DFT results

At the ωB97X-D3(BJ) level, Nb(CH3)3Cl2 + OH → Nb(CH2)(CH3)2Cl2 + H2O (abstraction, gas phase) shows a C–H interatomic distance for the bond that reacts in the first reactant of 1.10 Å, a Mayer bond order of the reacting C-H bond in the first reactant of 0.92, a Hirshfeld partial charge on the Nb atom of the first reactant of 0.79 e and a Hirshfeld partial charge on C at the reaction center of the first reactant of -0.28 e.
According to ωB97X-D3(BJ), the transition state of the gas-phase abstraction Sc(Me-amd)3 + OH → Sc(CH3NC(CH2)NCH3)(Me-amd)2 + H2O (doublet path; Me-amd: N,N'-dimethylacetamidinate) has a C-H distance (breaking bond) of 1.23 Å, an order of the breaking carbon-hydrogen bond from Mayer analysis of 0.66, a d(O–H) of the forming bond of 1.30 Å and a Mayer bond order of the incipient O···H bond of 0.38.